Calculated properties

When an F atom (bonded to Al of the surface; one of 2 alike) of reacted F2 (split into 2 × F (on Al)) on pristine Al(111) (surface coverage 0.91 nm⁻²) is calculated with RPBE ΔSCF on r2SCAN+rVV10 geometries (remark: not checked against measurements; other products may be lower), the core-level F 1s binding-energy shift (relative to F bonded to F in gaseous F2, after adding the adsorbate-free surface's work function) is -8.93 eV.

We ran LAK on r2SCAN geometries on an O atom (bonded to 3 In and 1 Ga; 2.82 Å from the defect) at interstitial H (charge -1; as H on metal; nearest metals In at 1.9 Å, In at 1.9 Å, Ga at 2.6 Å, In at 3.2 Å and Ga at 3.3 Å) in amorphous In-Ga oxide (In:Ga = 2:1) (remark: such values missed their lab check; a learned potential made the glass; usually not the lowest form at this charge; includes a lasting rearrangement of the glass) and found that its quadrupole coupling C_Q of ¹⁷O is 2.91 MHz.

We ran PW6B95-D3(BJ)//ωB97X-D3(BJ) on the vapor-phase protolysis Si(CH₃)₃(N(CH₃)₂) + PH₃ -> CH₃Si(CH₃)₂PH₂ + HN(CH₃)₂ and found that its reaction enthalpy at 298 K is 33.2 kJ/mol.

When the reaction Ge-S + H2 → Ge-H + H-S of one molecule with one Ge-S bond in vitreous GeS₂ (one typical site, d(Ge–S) = 2.26 Å, ∠Ge–S–Ge = 83°, attacked Ge coordination 4 S, leaving S coordination 2 Ge, molecule not yet present) is calculated with r2SCAN+rVV10 (remark: a learned potential made the glass), the Bader charge of the attacked Ge is 1.40 e and the Bader charge of the leaving S is -0.69 e.

We ran HSE06 on r2SCAN geometries on Cr_Ge at the perfect screw dislocation in Ge in #227 (Burgers vector 1/2⟨110⟩, line along ⟨110⟩, core structure: glide set, reconstructed with a double period, one defect per 16.1 Å of line) (remark: not checked against measurements; an electronic state is unsure) and found that its most stable charge state (at the core, Fermi level 48% of the way up the gap) is -1 e, its most stable charge state (in the bulk, Fermi level 48% of the way up the gap) is -1 e, its transition level above the bulk valence band (0/-1, in the bulk) is 0.36 eV and its transition level above the bulk valence band (-1/-2, in the bulk) is 0.74 eV.

When a freestanding (011)-oriented ZrO₂ thin film 6 cation layers thick, cut from the ferroelectric orthorhombic Pca2_1 phase (polar c axis, 38 Å² surface cell with 3 H₂O adsorbed per face and 1 H⁺ moved from the P+ face to the P− face) is calculated with HSE06 on r2SCAN+rVV10 geometries (remark: not checked against measurements; the bare film is only metastable; some molecules are loosely bound and turn easily; sensitive to the arrangement of H), the change in ionisation energy from the bare film (from the bulk band edge, mean of both faces) is 0.00 eV.

When the reactant complex of the gas-phase oxidative addition Rh(C2H4)(acac) + HF → RhH(C2H4)(acac)F (singlet; acac: acetylacetonate) is calculated with PBE0-D3(BJ)//ωB97X-D3(BJ) (remark: not checked against measurements), the enthalpy at 298 K relative to the separated reactants is -52.9 kJ/mol.

When a surface Hf atom (bonded to 3 O and 3 F, and to Cl of the adsorbate; 2.7 Å below the adsorbate-free surface's top heavy atom) beside intact adsorbed AlCl3 on amorphous HfO₂ with a surface fluorine density of 6.7 nm⁻² (surface coverage 0.84 nm⁻²) is calculated with PBEsol ΔSCF on r2SCAN+rVV10 geometries (remark: its lab check passed, but had no case like this; one small patch, and a learned potential made the glass; the surface is metastable, as it has a lower form; its calibration, in a metal, may not carry over; less sure for a transition metal in a compound), the core-level Hf 4f7/2 binding energy (from the vacuum level of the adsorbate-free surface, calibrated to one measured line) is 22.28 eV.

We ran r2SCAN+rVV10 with HSE06 band edges on interstitial C in GaAlSb2 in P-4m2 (an ordered alloy) (remark: a charge may not be stable; a lower state may be missing) and found that its lowest stable charge is -2 e.

When the Σ7 (321) symmetric tilt boundary about [-111] in CsCl-type RuAl with titanium in place of aluminum (GB solute coverage = 1.0 atoms nm⁻²) is calculated with RPBE (remark: not checked against measurements; the solute's site lies off the boundary plane), the segregation energy from the same sort of site in bulk RuAl (negative if bound) (most stable site) is 0.04 eV.

We ran harmonic transition-state theory on optB88-vdW//rev-vdW-DF2 on the reaction Ru(C6H6)(chd)* → Ru(cyclo[CCHCHCHCHCH])(chd)* + H* on Ru(10-11) (chd: 1,3-cyclohexadiene) (remark: the same calculation in rev-vdW-DF2 missed its lab check on barriers; an adsorbate's ring lies on the surface, and has nearly left its metal) and found that its log10 of the backward rate constant in s⁻¹ (300 °C, per site at unit coverages) is -18.3.

We ran r2SCAN on HSE06 geometries on the Sc-Sc pair (Sc(Mg)–Sc(Mg)) in periclase (MgO) (charge +1, spin 1/2, about D2h symmetry, nucleus: O with 6 Mg at 2.06 to 2.11 Å, 4.73 Å from the atom with the most spin, mean of 4 alike) and found that its quadrupole coupling eQVzz/h of ¹⁷O is 0.09 MHz and its net spin on the atom (in its Voronoi cell) is 0.000 electrons.